First-principles data

dissociation step *CHCCHCCHC → *CHCCHCCH + *C on the (100) facet of Rh by rev-vdW-DF2 (remark: the barrier may be too low, as DFT didn't follow the whole path) -> breaking C–C bond length in the transition state 1.92 Å, ν_imag of the transition state (magnitude, slab frozen) 224 cm^-1, net adsorbate charge at the transition state from Bader analysis -0.98 e, change in forward activation energy on including zero-point energy -0.06 eV